Crystal	Case	Functional	Remark	O 1s core ionization energy (relative to the vacuum level of the surface with no adsorbate, calibrated using one experimental peak) [eV]	O 1s chemical shift referenced to the substrate's own O 1s line [eV]
HfO₂(1̄11) (monoclinic, hydroxylated, 2.3 terminal OH nm⁻² + 2.3 bridging OH nm⁻²)	surface O atom (bonded to 2 H and Hf; donating 2 H bonds to I; 0.1 Å above the adsorbate-free surface's top heavy atom) beside reacted SiI4 (split into I3Si (on Hf and O) and I (on Hf)), θ = 0.76 nm⁻²	PBEsol ΔSCF on r²SCAN+rVV10 geometries	its lab check passed, but had no case like this; other products may be lower	538.29	2.94
amorphous SiO₂ surface with OSiMe3 and OH densities of 2.1 and 2.1 nm⁻², respectively	O atom (in C3H6O; bonded to C, and to Si of the surface) of reacted acetone (turned into C4H9O (with CH3 from the slab, on Si)), θ = 0.69 nm⁻²	HSE06 ΔSCF on r²SCAN+rVV10 geometries	its lab check passed, but had no case like this; one small patch, and a learned potential made the glass; the surface is metastable, as it has a lower form; other products may be lower	536.42	-1.12